First-principles data

We ran r2SCAN+rVV10 shifted to the HSE06 gap on Cs$_2$SeI$_4$ [#139] and found that its n$_o$(589 nm) is 2.60 and its refractive index n in the crystallographic c direction at λ = 589 nm is 1.74. When Zn$_2$(O$_2$)F$_4$ [#12] is calculated with r2SCAN+rVV10 shifted to the HSE06 gap, the index of refraction at 34° to the a-axis for a wavelength of 589 nm is 1.46, the refractive index for 589 nm light polarised at an angle of 29° to the b-axis is 1.48 and the n at 589 nm along the indicatrix axis 26° from the crystallographic c axis is 1.53. Experimentally, GdOF (phase not stated) has a refractive index of 1.8 (at 589 nm). We ran r2SCAN shifted to the HSE06 gap on rhombohedral gadolinium oxide fluoride and found that its n$_o$(589 nm) is 1.85 and its refractive index n in the crystallographic c direction at λ = 589 nm is 1.82. When TlMoF$_4$ [#15] is calculated with r2SCAN+U shifted to the HSE06 gap, the index of refraction at 36° to the a-axis for a wavelength of 589 nm is 1.80, the refractive index along the b axis at 589 nm is 1.82 and the n at 589 nm along the indicatrix axis 18° from the crystallographic c axis is 1.85. We ran r2SCAN+rVV10 shifted to the HSE06 gap on Li2CdI4 [I-4] and found that its n$_o$(589 nm) is 2.00 and its refractive index n in the crystallographic c direction at λ = 589 nm is 2.01. When Ra(OH)$_2$·H$_2$O [#26] is calculated with r2SCAN+rVV10 shifted to the HSE06 gap, the refractive index n$_a$ at 589 nm is 1.68, the refractive index along the b axis at 589 nm is 1.66 and the refractive index n in the crystallographic c direction at λ = 589 nm is 1.65. We ran r2SCAN+rVV10 shifted to the HSE06 gap on KSr$_2$PuBr$_8$ [#10] and found that its n at 589 nm along the indicatrix axis 16° from the crystallographic c axis is 1.68, its index of refraction at 16° to the a-axis for a wavelength of 589 nm is 1.69 and its refractive index along the b axis at 589 nm is 1.71. We ran r2SCAN+rVV10 shifted to the HSE06 gap on RbLi2YCl6 [R-3] and found that its n$_o$(589 nm) is 1.63 and its refractive index n in the crystallographic c direction at λ = 589 nm is 1.62. When CsAcO2 [P63/mmc] is calculated with r2SCAN shifted to the HSE06 gap, the n$_o$(589 nm) is 1.95 and the refractive index n in the crystallographic c direction at λ = 589 nm is 1.91. When RbTl2TmI6 [R3] is calculated with r2SCAN+rVV10 shifted to the HSE06 gap, the n$_o$(589 nm) is 2.15 and the refractive index n in the crystallographic c direction at λ = 589 nm is 2.09. When KSn2Se4 [Cm] is calculated with r2SCAN+rVV10 shifted to the HSE06 gap, the n at 589 nm along the indicatrix axis 47° from the crystallographic c axis is 2.71, the refractive index along the b axis at 589 nm is 2.78 and the index of refraction at 40° to the a-axis for a wavelength of 589 nm is 2.79. When RbCoSbCl$_6$ [#149] is calculated with r2SCAN+U+rVV10 shifted to the HSE06 gap, the n$_o$(589 nm) is 1.93 and the refractive index n in the crystallographic c direction at λ = 589 nm is 1.86.